Calculated properties

RuPI (P-6m2) was studied in rev-vdW-DF2, where its D(E) averaged from about 0.2 eV below to about 0.2 eV above E$_{F}$ equals 1.176 states/eV per atom.
Within r²SCAN, InGaAsSb (R3m, No. 160) (on the lattice of InGaPSb) is found to have a D(E) averaged from about 0.2 eV below to about 0.2 eV above E$_{F}$ of 0.077 states/eV per atom.
Within SCAN, Zr2CSn MAX phase (P63/mmc) (-1.5% biaxial strain in the (0001) plane) is found to have a D(E) averaged from about 0.2 eV below to about 0.2 eV above E$_{F}$ of 0.390 states/eV per atom.
Within GGA-PBEsol, a two-dimensional crystal of TiMoS$_{4}$ is found to have a D(E) averaged from about 0.2 eV below to about 0.2 eV above E$_{F}$ of 0.547 states/eV per atom.
HfMoS5 (I4mm) (on the lattice of VMoS5) was studied in LDA, where its D(E) averaged from about 0.2 eV below to about 0.2 eV above E$_{F}$ equals 0.493 states/eV per atom.
FePtNi$_{6}$ (Fm$\bar{3}$m, No. 225) was studied in GGA-PBE, where its D(E) averaged from about 0.2 eV below to about 0.2 eV above E$_{F}$ equals 1.186 states/eV per atom, its spin polarization around the Fermi energy equals -70.22 % and its maximum atom-resolved spin moment equals 3.081 μ_B.
L10 FePt (+0.5% biaxial strain in the (001) plane) was studied in LDA (remark: doubtful), where its D(E) averaged from about 0.2 eV below to about 0.2 eV above E$_{F}$ equals 0.766 states/eV per atom.
CoCrGe$_{2}$ (P2$_{1}$, No. 4) (-2% uniaxial strain along [001]) was studied in vdW-DF2, where its D(E) averaged from about 0.2 eV below to about 0.2 eV above E$_{F}$ equals 0.716 states/eV per atom, its spin polarization around the Fermi energy equals -7.75 % and its maximum atom-resolved spin moment equals 0.984 μ_B.
TaWCN (P3m1, No. 156) was studied in GGA-PBE, where its D(E) averaged from about 0.2 eV below to about 0.2 eV above E$_{F}$ equals 0.224 states/eV per atom and its mean Fermi speed equals 4.391 10⁵ m/s.
Within LAK, TiTa$_{3}$Mo$_{4}$ (Cmm2, No. 35) is found to have a D(E) averaged from about 0.2 eV below to about 0.2 eV above E$_{F}$ of 0.893 states/eV per atom.
W5Mo2 (Fmmm) (+2.4% uniaxial strain along [010]) was studied in r²SCAN, where its D(E) averaged from about 0.2 eV below to about 0.2 eV above E$_{F}$ equals 0.469 states/eV per atom, its energy difference ΔE with respect to the unstrained lattice equals 10.39 meV/atom and its σ$_{uniaxial}$ (tensile > 0) equals 8.804 GPa.
MnRhCd2 (Fm-3m) was studied in LDA (VWN), where its D(E) averaged from about 0.2 eV below to about 0.2 eV above E$_{F}$ equals 0.659 states/eV per atom, its mean Fermi speed equals 4.349 10⁵ m/s, its spin polarization around the Fermi energy equals -30.35 % and its maximum atom-resolved spin moment equals 3.683 μ_B.